crystal	space group	method	a-axis length [Å]	lattice parameter c [Å]	density ρ [g/cc]	nearest-neighbor distance averaged over all atoms [Å]	average layer spacing d$_{avg}$ [Å]
ordered Zn$_{0.75}$Cd$_{0.25}$Cl$_{2}$	R-3m	r2SCAN+D3(BJ)	7.236	17.39	3.741	2.479	5.796